GaAl2P2As (Cm)
functional: r2SCAN
a-axis lattice constant: 12.98 angstrom
lattice parameter b: 3.916 angstrom
cell length c: 5.536 angstrom